Simulation summary

[optB86b-vdW] tetragonal AlCuCa(100) surface [I4/mmm], 4.3 Å thick film (remark: doubtful: it includes the strain energy of another functional's geometry): surface energy σ = 1.07 J m⁻²